Computed values

Task: estimate the r2SCAN-D4//PBE0-D3(BJ) result for the gas-phase reaction GaMe2Br → GaMe2 + Br (remark: not checked against measurements).
Answer: bond dissociation energy at 298 K (as an enthalpy) 398.1 kJ/mol

Task: estimate the r2SCAN+rVV10 result for the reaction 1/2 H2(g) → H(surface) on H-adsorbed Al(110) (θ = 6.7 H/nm², initially adsorbate-free surface) (A = 0.90 nm² per surface cell) (remark: this method missed its lab check; a rebuilt layer, which a real surface needn't reach).
Answer: average reaction energy from zero to this coverage -0.03 eV and mean energy of reaction for raising the coverage from 4.4 per nm² to this value -0.10 eV

Task: estimate the ωB97M-V//r2SCAN+rVV10 result for the reaction Br* + H* → HBr(g) (recombinative desorption) at the two atoms of one dimer (Si-Br and Ge-H) on H-terminated Si(001)-(2×1) except at the reaction site (lateral cell area of 2.36 nm²) (remark: not checked against measurements).
Answer: reaction energy with products at infinite separation 2.88 eV

Q: What does r2SCAN+rVV10//rev-vdW-DF2 give for SiFI2 adsorbed on Si-terminated hexagonal MoSi2(10-11) (remark: the same calculation in rev-vdW-DF2 missed its lab check; an adsorbate has partly split)?
A: The E_f (vs. HF(g), SiH₄(g), HI(g), H₂(g)) is -3.88 eV.

Q: What does r2SCAN+rVV10 + SOC give for S-substitutional P in freestanding ML 1T-ZrS₂ (remark: one charge is never the lowest in HSE06 (negative U); such values missed their lab check)?
A: The (0/+) charge transition level above the VBM is 0.56 eV, the (0/+) charge transition level below the CBM is 0.93 eV, the (+1/0) transition level referenced to vacuum is -6.20 eV, the (-/0) charge transition level above the VBM is 0.42 eV, the (-/0) charge transition level below the CBM is 1.07 eV and the (0/-1) transition level referenced to vacuum is -6.33 eV.

Q: What does PBE0-D3(BJ) give for gaseous [ZnCl(NH2)]2?
A: The R(Zn-Cl), central atom-ligand is 2.117 angstrom, the R(Zn-N), central atom-ligand is 1.998 angstrom, the IAO net atomic charge on the central zinc atom is 1.38 e, the q_Bader(Zn), central atom is 1.14 e and the separation of the two central atoms is 2.834 angstrom.

Task: estimate the LAK on r2SCAN geometries result for a Ga atom (neighbours O at 1.91, 1.91, 1.91 and 1.92 Å; nearest metal Ga at 2.90 Å; 1.66 Å from the defect) at an O vacancy (charge +1; the missing O was bonded to 3 Ga; nearest metals Ga at 1.7 Å, Ga at 2.0 Å, Ga at 2.3 Å, Ga at 3.3 Å and Ga at 3.3 Å) in amorphous Ga₂O₃ (a-Ga₂O₃) (remark: not checked against measurements; a learned potential made the glass; the isotropic part lacks core polarization; this form is never the stable one in HSE06).
Answer: isotropic hyperfine coupling a_iso of gallium-69 624 MHz, principal value of A(⁶⁹Ga) with the smallest magnitude 586 MHz, principal value of A(⁶⁹Ga) with the second-largest magnitude 590 MHz and ⁶⁹Ga hyperfine coupling Azz (largest-magnitude principal value) 697 MHz

Task: estimate the CCSD(T)//ωB97X-D3(BJ) result for the gas-phase dissociative electron attachment e⁻ + Si(nBu)F2 → SiF2⁻ + nBu (remark: not checked against measurements).
Answer: thermodynamic threshold (T = 0 K) 1.37 eV

Q: What does rev-vdW-DF2//PBE0-D3(BJ) give for the gas-phase reaction CH2CHCHCHCCH → CHCCHCHCCH + H2 (remark: not checked against measurements)?
A: The 298 K enthalpy of reaction is 178.4 kJ/mol.

Task: estimate the B3LYP-D4/C-PCM result for the first transition state in the aqueous cleavage of the Al-N bond of [Al(OH)3-NH2]⁻ (a cluster model of AlN in an alkali) by HF (3 further explicit waters, etchant at 1 mol/L, a path on which the metal first binds the new group; at this point: Al-F forms).
Answer: Al–N(leaving group) distance 1.978 angstrom, imaginary-mode frequency νi (magnitude) 77 1/cm, length of the partially formed Al-F bond 2.871 angstrom and angle between the forming bond and the leaving-group bond 180 °

Task: estimate the LDA result for the 8-formula-unit anatase TiO₂ cell containing 2 Ba_Ti and 2 oxygen vacancies (V_O) (lowest-energy arrangement identified, zero stress, space group P1̄, ideal anatase setting with a ≤ b, monodomain, clamped (constant-strain) response at 0 K) (remark: the same calculation in r2SCAN+rVV10 missed its lab check; the anatase cell is probably only metastable).
Answer: lowest eigenvalue of ε(0) 12.2, intermediate principal static relative permittivity 16.7 and largest principal static dielectric constant 17.4

Task: estimate the r2SCAN result for wurtzite Al0.67Sc0.33N with Y on 16.7% of the cation sites ((0001) film at +1% biaxial strain, one quasi-random Al24Sc16Y8N48 cell) (remark: not checked against measurements).
Answer: longitudinal wave velocity along the c axis at constant electric displacement 7.72 km/s